Calculated properties

formula & symmetry & functional & bulk modulus [GPa] \\
\hline
SnInAg$_6$ & No. 187 & r²SCAN & 90 \\